Compound & Space group & Theory & Formation energy per atom [eV atom⁻¹] \\
\hline
Pr₂CI₂ & P3̄m1 & rev-vdW-DF2 & -0.91 \\